{"formula": "Cu2RuWO6", "sg": "No. 139", "xc": "r2SCAN", "enthalpy of formation [eV/atom]": -1.2}
{"formula": "CsMn4SbS3", "sg": "No. 63", "xc": "HSE06", "calculated bandgap [eV]": 2.5}
{"formula": "Ni3SnO5", "sg": "Pca21", "xc": "r²SCAN+U+rVV10", "average volume per atom [A^3/atom]": 10}
{"formula": "MgZn3O4", "sg": "No. 8", "xc": "r2SCAN", "enthalpy of formation [eV/atom]": -1.9}
{"formula": "ScMg2Si2", "sg": "P21/c", "xc": "r2SCAN", "enthalpy of formation [eV/atom]": -0.4}
{"formula": "RbK3Si4", "sg": "P-43n", "xc": "LAK", "enthalpy of formation [eV/atom]": -0.1}
{"formula": "FeRuGe", "sg": "No. 62", "xc": "r2SCAN", "average volume per atom [A^3/atom]": 13}
{"formula": "Fe2O(O2)2", "sg": "No. 97", "xc": "r²SCAN+U", "average volume per atom [A^3/atom]": 15}